Q: What does DFT-r2SCAN give for a (001)-oriented orthorhombic Fe14GaMn surface (#65) (top layer MnFe2Ga, then 2 Fe)?
A: The work function is 4.44 eV.